Calculations on intermetallic FeCo3Pd (P-1) (+1% [010] uniaxial strain) with PBEsol yield a net magnetic moment μ of 1.59 Bohr magnetons per atom.

Calculations on CoTeMoO6 (P21212) with HSE06 (remark: not the ground state) yield a net magnetic moment μ of 0.33 Bohr magnetons per atom.